Calculated properties

[r2SCAN+U, scaled to measurement] Cs2 F4 Zn1 (I4/mmm): r2SCAN+U-derived photon energy of Mn(II) emission = 2.03 eV
[DFT-r2SCAN] Fe5 Ni2(001) surface (I4/mmm): workfunction = 4.20 eV